First-principles data

In the lab, PbS (Fm-3m) shows a bulk modulus of 62.2 GPa (300 K).
Q: What does PBEsol give for galena (lead(II) sulfide) (initial structure: rock salt)?
A: The compression modulus is 60 GPa.

Task: estimate the MACE-MPA-0 (machine-learned potential) result for Sr₂RuO₂S₂ [#139].
Answer: compression modulus 86 GPa